## Co (space group P6_3/mmc, no. 194), B at an interstitial site (B_i), ferromagnetic, most stable site, B next to 6 Co, B taken from α-rhombohedral B
PBEsol on rescaled RPBE geometries results
remark: the same calculation in RPBE missed its lab check on heats of solution
heat of solution without zero-point correction: 0.63 eV